Calculated properties

amorphous InGaZnO4; r2SCAN (remark: a learned potential made the glass); electronic dielectric constant ε_∞: 4.03; density: 5.84 g/cm³
a-In-Zn-O with an In:Zn atomic ratio of 1:2; r2SCAN (remark: a learned potential made the glass); electronic dielectric constant ε_∞: 4.55; density: 6.17 g/cm³
bare m-WO3(001) surface; r2SCAN on r2SCAN+rVV10 geometries; electronic contribution to the out-of-plane dielectric constant at a thin slab's midplane: 4.3
GaN(0001), with three Cl for every four top Ga atoms; r2SCAN on r2SCAN+rVV10 geometries (remark: the slab has an unscreened polarization field); electronic contribution to the out-of-plane dielectric constant at a thin slab's midplane: 5.4
amorphous HfO2 with 6.7 F atoms/nm²; r2SCAN on r2SCAN+rVV10 geometries (remark: one small patch, and a learned potential made the glass; the surface is metastable, as it has a lower form); electronic contribution to the out-of-plane dielectric constant at a thin slab's midplane: 4.3